DFT results

We ran DFT (LDA) on Ru2RhNi2Ga5 (R-3m) (+0.5% strain applied along the [0001] axis) and found that its density of states within about 0.2 eV of the Fermi level is 0.409 states/eV per atom, its energy relative to the unstrained cell is 0.204 meV/atom and its uniaxial stress, positive in tension is 1.127 GPa.
When TaFeAgO6 (P312) is calculated with DFT-PBEsol, the density of states within about 0.2 eV of the Fermi level is 0.379 states/eV per atom, the spin polarisation near the Fermi level is 26.66 % and the largest spin moment on one atom is 2.086 μB.
We ran DFT (r2SCAN) on FePdNi (Amm2) and found that its density of states within about 0.2 eV of the Fermi level is 0.684 states/eV per atom, its spin polarisation near the Fermi level is -59.97 % and its largest spin moment on one atom is 3.169 μB.
We ran TASK on MnHfSb2 (P-3m1) and found that its density of states within about 0.2 eV of the Fermi level is 0.291 states/eV per atom, its mean Fermi velocity is 6.498 10⁵ m/s, its spin polarisation near the Fermi level is -12.75 % and its largest spin moment on one atom is 4.259 μB.
When Sc2TiCu (P4/mmm) (-0.5% uniaxial strain along [001]) is calculated with LDA (VWN), the density of states within about 0.2 eV of the Fermi level is 1.180 states/eV per atom and the mean Fermi velocity is 2.389 10⁵ m/s.
When Rh3Cu7 (Cm) is calculated with DFT (r2SCAN), the density of states within about 0.2 eV of the Fermi level is 0.738 states/eV per atom.
We ran DFT (r2SCAN) on TiCo3Pd5 (Imm2) and found that its density of states within about 0.2 eV of the Fermi level is 0.590 states/eV per atom, its spin polarisation near the Fermi level is -42.87 % and its largest spin moment on one atom is 2.130 μB.
We ran MS-B86bl on RbIn2TiCl6 (R3) (+1.5% biaxial strain in the (0001) plane, other dimensions held) and found that its density of states within about 0.2 eV of the Fermi level is 0.508 states/eV per atom, its spin polarisation near the Fermi level is 100 % and its largest spin moment on one atom is 0.926 μB.
We ran DFT-PBEsol on Cd2Pb2SnSe5 (I4/mmm) (4 GPa) and found that its density of states within about 0.2 eV of the Fermi level is 0.154 states/eV per atom.
We ran HISS on Sr2ZrAu3Sb4 (P-4m2) (on the lattice of Sr2ZrPd3Sb4) and found that its density of states within about 0.2 eV of the Fermi level is 0.381 states/eV per atom.
When UNiSb2 (P4/nmm) is calculated with BEEF-vdW (remark: not the ground state), the density of states within about 0.2 eV of the Fermi level is 1.296 states/eV per atom, the spin polarisation near the Fermi level is 58.16 % and the largest spin moment on one atom is 2.194 μB.
When Au6Cd (R-3) is calculated with DFT (r2SCAN), the density of states within about 0.2 eV of the Fermi level is 0.255 states/eV per atom.